| compound | space group | system | functional | lattice constant a [Å] | lattice constant b [Å] | lattice constant c [Å] | density [g/cm³] | mean distance to the nearest neighbour [Å] | shortest distance from Se to its first shell of neighbours [Å] | expt. |
|---|---|---|---|---|---|---|---|---|---|---|
| Al<sub>2</sub>Se<sub>3</sub> | Pna2<sub>1</sub>, orthorhombic | 6 GPa | DFT-r2SCAN | 6.341 | 10.89 | 11.64 | 4.805 | 2.383 | 2.310 | Al2Se3 (α) at ambient pressure: density = 3.91 g/cm³ |